First-principles data

| formula | symmetry | theory | remark | E_mix (ref. Sc₂GaAlN₄ and Sc₂BAlN₄, both P3m1) [meV atom⁻¹] |
|---|---|---|---|---|
| trigonal Sc₆Ga₂BAl₃N₁₂ | P31m, No. 157 | TPSS | doubtful: it includes the strain energy of another functional's geometry | -18.64 |